According to PET-OMat-S (machine-learned potential), AlIn2GaAs4 in P-42m has an energy relative to the composition-weighted average of Al3GaAs4 and In3GaAs4 in their P-43m forms of 9.272 meV atom⁻¹.